First-principles data

Ni3Nb, film, in (0001) orientation,, about 13 Å thick, with tantalum in place of the outermost niobium by HSE06 hybrid DFT => density of states within about 0.2 eV of the Fermi energy 0.319 states/eV per atom